Calculated properties

Calculations on a Ga atom (with a share of the trapped electrons; neighbours O at 1.87, 1.92 and 1.93 Å; nearest metal Zn at 2.34 Å; 3.14 Å from the defect) at interstitial H (charge -1; as a hydroxyl; nearest metals In at 2.5 Å, Ga at 2.6 Å, In at 2.8 Å, In at 2.8 Å and Zn at 2.9 Å) in low-density amorphous InGaZnO₄ (5.53 g/cm³) with HSE06 ΔSCF on r2SCAN geometries (remark: not checked against measurements; a learned potential made the glass; it may ionize in a larger cell; metals trap two of the electrons, and in HSE06 such forms are almost never as stable as charge +1; without the cell's charged background, about 0.2 eV higher per unit of positive charge) yield a Ga 2p core-level binding energy shift relative to the Ga average in the defect-free film of -0.83 eV. Calculations on the reaction Si-O + NH3 → Si-NH2 + H-O of one molecule with one Si-O bond in fluorosilicate glass (SiOF) with 7% F (modelled as Si36F8O68) (at one 1.62 Å bond picked as typical, with the attacked Si bonded to 4 O, and the leaving O to 2 Si at an angle of 141° to the bond, in the product) with r2SCAN+rVV10 (remark: the glass is a bond-switching model) yield a Bader effective charge of the Si being attacked of 3.22 e, a Bader charge q(O) of the leaving atom of -1.49 e, a Bader charge q of the N from the incoming molecule of -1.62 e and a partial charge (Bader) on the transferred H of 0.64 e. Calculations on the etch step (*N)2(*NH)SiH + HF(g) + H2O(g) → (*N)2(*NH)SiF + H2(g) + H2O(g) (HF replacing H, with H2O as the proton's relay) on β-Si₃N₄(0001) (NH₂: 6.0 nm⁻², NH: 6.0 nm⁻²) (simulation box with 1.50 nm² in-plane area) with transition-state theory on HSE06-D3(BJ)//r2SCAN+rVV10 (remark: r2SCAN+rVV10 missed its lab check on barriers; a higher saddle may lie on the way) yield a log₁₀[k(25 °C)/s⁻¹] for reaction from the adsorbed complex of -21.6, a log₁₀[k(250 °C)/s⁻¹] for reaction from the adsorbed complex of -7.0 and a log₁₀[k(600 °C)/s⁻¹] for reaction from the adsorbed complex of 0.9. With one-shot HSE06 on r2SCAN+rVV10 orbitals and geometries, we obtain for an unsupported (1̄11) nanosheet comprising 5 cationic layers of m-Hf₀.₅Zr₀.₅O₂ (P21/c) (Hf and Zr alternating plane by plane, 2 surface O swapped for 2 F apiece on each side of a cell of area 44 Å²) (remark: this method missed its lab check; the k-mesh can miss a band edge) an ionisation energy I from bulk Ev at the face with higher E_vac of 9.87 eV and an ionisation potential from the bulk valence band maximum at the lower-vacuum-level face of 9.00 eV.